Simulation summary

## trigonal ordered MoSe₁.₅Te₀.₅ (space group P3m1), -1.5% strain applied along the [11-20] axis
optB88-vdW results
lowest optical phonon at the zone centre (negative if imaginary): 19.37 cm⁻¹

## tetragonal intermetallic RuAl₂ (space group I4/mmm), external pressure of 4 GPa
MACE-MPA-0 (machine-learned potential) results
lowest optical phonon at the zone centre (negative if imaginary): 241.7 cm⁻¹

## orthorhombic intermetallic Fe₂PtNi₅ (space group Pmmm)
PET-OMat-S (machine-learned potential) results
lowest optical phonon at the zone centre (negative if imaginary): 116.6 cm⁻¹

## orthorhombic intermetallic Ni₃Ir (space group Pmm2)
SevenNet-0 (machine-learned potential) results
lowest optical phonon at the zone centre (negative if imaginary): 93.51 cm⁻¹

## orthorhombic hafnium molybdenum nitride (HfMo₃N₄) (space group Cmmm)
vdW-DF-C09 results
lowest optical phonon at the zone centre (negative if imaginary): -291.4 cm⁻¹

## rutile HfO2 (space group P42/mnm), +3% biaxial strain in the (001) plane, other dimensions held
DFT (LDA) results
lowest optical phonon at the zone centre (negative if imaginary): 95.74 cm⁻¹

## corundum-type rhodium(III) oxide, (0001) in-plane biaxial strain of +2%
DFT-PBEsol results
lowest optical phonon at the zone centre (negative if imaginary): 198.0 cm⁻¹

## cubic barium zirconate, external pressure of 3 GPa
DFT (LDA) results
lowest optical phonon at the zone centre (negative if imaginary): 108.3 cm⁻¹
mean electronic relative permittivity: 4.926
long-wavelength refractive index (mean over directions): 2.219
birefringence (extraordinary less ordinary index): 0.000
experiment: BaZrO3 (Pm-3m) at ambient pressure: electronic permittivity = 4

## trigonal cobalt nickel arsenide (CoNiAs₂) (space group P-3m1)
vdW-DF2 results
lowest optical phonon at the zone centre (negative if imaginary): 82.81 cm⁻¹

## hcp In (space group P63/mmc)
DFT-PBEsol results
lowest optical phonon at the zone centre (negative if imaginary): 34.57 cm⁻¹

## cubic cesium potassium palladium fluoride (CsKPdF₆) (space group F-43m)
DFT-PBEsol results
lowest optical phonon at the zone centre (negative if imaginary): 40.68 cm⁻¹

## zinc aluminate, atomically thin sheet
MACE-MPA-0 (machine-learned potential) results
lowest optical phonon at the zone centre (negative if imaginary): 67.60 cm⁻¹

## Be2Ta (space group Fd-3m), at 12 GPa
DFT (r2SCAN) results
lowest optical phonon at the zone centre (negative if imaginary): 193.3 cm⁻¹

## orthorhombic ordered Sc₀.₅In₀.₅ZrN₂ (space group Cmmm)
PET-OMat-S (machine-learned potential) results
lowest optical phonon at the zone centre (negative if imaginary): 125.4 cm⁻¹

## rhombohedral ordered MnS₀.₅Se₀.₅ (space group R-3m), (0001) in-plane biaxial strain of +3%
SevenNet-0 (machine-learned potential) results
lowest optical phonon at the zone centre (negative if imaginary): 102.5 cm⁻¹

## rhombohedral ordered In₀.₅Al₀.₅N (space group R-3m), (0001) in-plane biaxial strain of -0.5%
DFT-PBEsol results
lowest optical phonon at the zone centre (negative if imaginary): 186.4 cm⁻¹
mean electronic relative permittivity: 7.293

## orthorhombic silver copper tin antimonide (Ag₆Cu₆Sn₃Sb) (space group Pmm2)
MACE-MPA-0 (machine-learned potential) results
lowest optical phonon at the zone centre (negative if imaginary): 29.61 cm⁻¹

## orthorhombic Cd₂SbNbAs₄ (space group Pmm2)
DFT (r2SCAN) results
lowest optical phonon at the zone centre (negative if imaginary): 33.72 cm⁻¹

## tetragonal lithium iron phosphide (LiFeP) (space group P4/nmm), [001] axis strained by +3%, remaining dimensions unchanged
PET-MAD-S 1.6 (machine-learned potential) results
lowest optical phonon at the zone centre (negative if imaginary): 238.0 cm⁻¹

## orthorhombic CsSnClI₂ (space group Pmmm)
DFT-PBE results
lowest optical phonon at the zone centre (negative if imaginary): -79.78 cm⁻¹

## trigonal tin silicide (SnSi₅) (space group P3m1), (0001) in-plane biaxial strain of -1%
PET-MAD-S 1.6 (machine-learned potential) results
lowest optical phonon at the zone centre (negative if imaginary): 68.52 cm⁻¹

## tetragonal platinum dialuminide (space group I4/mmm), (001) in-plane biaxial strain of -1%
PW91 results
lowest optical phonon at the zone centre (negative if imaginary): 158.9 cm⁻¹

## Mg4CdO5 (space group Immm)
SevenNet-l3i5+D3(BJ) (machine-learned potential) results
lowest optical phonon at the zone centre (negative if imaginary): 100.7 cm⁻¹

## orthorhombic intermetallic AuCu₂Sn (space group Pmmn)
PET-OMat-S (machine-learned potential) results
lowest optical phonon at the zone centre (negative if imaginary): 39.89 cm⁻¹

## MgPb2TeO6 (space group Fm-3m), +0.5% biaxial strain in the (001) plane
CHGNet 0.3.0 (machine-learned potential) results
lowest optical phonon at the zone centre (negative if imaginary): -163.4 cm⁻¹

## monoclinic In₃Ga₃As₅Sb (space group Pm)
DFT-PBE results
lowest optical phonon at the zone centre (negative if imaginary): 39.94 cm⁻¹

## TiCu (space group C2/m)
SevenNet-0 (machine-learned potential) results
lowest optical phonon at the zone centre (negative if imaginary): 25.56 cm⁻¹

## trigonal ordered In₀.₅Ga₀.₅Sb (space group P3m1)
DFT-PBE results
lowest optical phonon at the zone centre (negative if imaginary): 32.99 cm⁻¹

## rhombohedral lanthanum iron bismuth oxide (La₂FeBiO₆) (space group R-3)
DFT-PBE results
remark: not the ground state
lowest optical phonon at the zone centre (negative if imaginary): 81.67 cm⁻¹

## 2H-lead iodide, (0001) in-plane biaxial strain of -1.5%
rev-vdW-DF2 results
lowest optical phonon at the zone centre (negative if imaginary): 62.88 cm⁻¹

## trigonal intermetallic AgCuAl (space group P3m1)
EAM (force field) results
lowest optical phonon at the zone centre (negative if imaginary): 77.65 cm⁻¹

## Au2O2Se (space group I4/mmm)
DFT (LDA) results
lowest optical phonon at the zone centre (negative if imaginary): -228.0 cm⁻¹